Simulation summary

Crystal	Symmetry	Theory	G_Hill [GPa]	Isotropic Young's modulus in the Voigt–Reuss–Hill (VRH) scheme [GPa]	Elastic constant C11 [GPa]	Elastic constant C12 [GPa]	Elastic constant C13 [GPa]	Elastic constant C33 [GPa]
Sr4PtAu	No. 123	MACE-MPA-0 (machine-learned potential)	11.57	30.59	44.90	32.00	10.22	63.47